## O2 on Ru(0001), with oxygen at 3/4 ML
the mean of r2SCAN and BEEF-vdW results
O$_2$ dissociation energy barrier ΔE‡: 0.34 eV
energy change on dissociative chemisorption of O$_2$: -2.93 eV
Φ before O$_2$ adsorption: 6.53 eV

## a (10-12) grain boundary in Ru with O for its roomy atom
LDA (SIESTA, on a learned potential's structure, single-ζ) results
specific resistance: 0.603 fΩ m²

## Se_Ge at the a-Ti$_{0.33}$(Si,Ge)0.67/Si$_{0.5}$Ge$_{0.5}$ contact (plane 4, site 3, 1 Ge + 3 Si neighbours, sample 4)
HSE06 + SOC results
segregation energy ΔE$_{seg}$ vs. bulk: -0.46 eV
electron barrier height shift: -0.452 eV

## Σ27(115) copper grain boundary with sulfur replacing the host atom at the spacious site in a cell enlarged by a factor of 2
r2SCAN (our DFT code, on a learned potential's structure, grain ang: 13.5, mesh ang: 32, relaxed ang: 9) results
segregation energy per point defect: -0.65 eV
grain-boundary energy γ$_{GB}$: 0.48 J/m2

## Σ11(113) grain boundary in Cu with a vacancy at the tight site in a 2-fold supercell
LDA (CP2K, on a learned potential's structure, mesh ang: 28, transmission mesh ang: 130) results
specific resistance: 0.209 fΩ m²

## Mo Σ3(111) with substitutional S at the expanded GB site
r2SCAN meta-GGA results
segregation energy per point defect: -2.59 eV
grain-boundary energy γ$_{GB}$: -0.34 J/m2
excess volume ΔV/A: 0.942 Å

## O$_2$ on the oxygen-precovered (110) surface of tungsten (1/4 monolayer O)
the mean of r2SCAN and BEEF-vdW results
O$_2$ dissociation energy barrier ΔE‡: 0.00 eV
energy change on dissociative chemisorption of O$_2$: -7.75 eV
Φ before O$_2$ adsorption: 4.92 eV

## oxygen on V(110) at +0.5% strain
the mean of r2SCAN and BEEF-vdW results
ΔE$_{ads}$(O, θ = 1/4 ML): -5.17 eV
differential adsorption energy of oxygen on going from 1/4 to 1/2 monolayer: -4.58 eV
E$_{ads}$(O) from 1/2 to 1 ML: -3.65 eV
adsorption-induced work-function shift ΔΦ at θ = 1/4 ML: -0.15 eV
out-of-plane O vibration frequency at 1/4 monolayer: 506 cm^-1
energy to exchange the top two layers with adsorbed oxygen: 0.00 eV/atom

## P migration along Si³⁺–O–Si⁴⁺ in a-SiO$_2$ with an O vacancy (across bridge 4, Si–O–Si angle 119°, charge state +1)
r2SCAN (VASP, relaxed, arrangements: 3, force limit: 0.015) results
site energy difference (final site minus initial site): 0.500 eV

## (10$\bar{1}$3) ruthenium grain boundary containing a substitutional carbon impurity at its spacious site
r2SCAN meta-GGA results
segregation energy per point defect: 1.09 eV
grain-boundary energy γ$_{GB}$: 1.58 J/m2
excess volume ΔV/A: 0.975 Å
specific resistance: 0.782 fΩ m²

## Σ7(123) grain boundary in Mo with a vacancy at the compressed site (2× supercell)
r2SCAN (our DFT code, on a learned potential's structure, mesh ang: 32) results
segregation energy per point defect: -1.72 eV
grain-boundary energy γ$_{GB}$: 2.701 J/m2

## Pt hopping along Si²⁺-O-Si⁴⁺ at a Si(110)/SiO2 interface, model D (across 30: Si-O-Si 163°) at +2.0% strain
HSE06 (CP2K, on relaxed structures) results
ΔE$_f$ referenced to the same atom in the Si crystal: 2.02 eV